First-principles data

NbCo2Al (P4/mmm)
functional: PET-OMat-S (machine-learned potential)
C44: 100.3 GPa
polycrystalline Poisson's ratio ν (Hill average): 0.304
longitudinal wave speed cL in a polycrystal: 6.233 km/s
S-wave velocity of the polycrystalline material: 3.308 km/s
Debye temperature from elastic constants: 469.0 K

CoCuSi4 (R-3m)
functional: PET-OMat-S (machine-learned potential)
C44: 41.85 GPa

Ga2CO (P3m1)
functional: MACE-MPA-0 (machine-learned potential)
C44: 40.87 GPa

Hf3TiC2N2 (R3m)
functional: PET-OMAD-S (machine-learned potential)
C44: 192.7 GPa
polycrystalline Poisson's ratio ν (Hill average): 0.214